{"formula": "free-standing rock-salt (Fm-3m) GaN(100) slab with 8 cation layers", "case": "2×2 supercell, 2 HF adsorbed on each surface per 36 Å² cell", "xc": "PBEsol on r²SCAN+rVV10 geometries", "remark": "not checked against measurements", "energy of the crystal that it was cut from relative to the bulk wurtzite (P63mc) phase [meV per cation]": 873.2}